Computed values

crystal & symmetry & functional & formation energy [eV/atom] \\
\hline
Mo3Al & Pm-3n, cubic & optB86b-vdW on r2SCAN geometries & -0.23 \\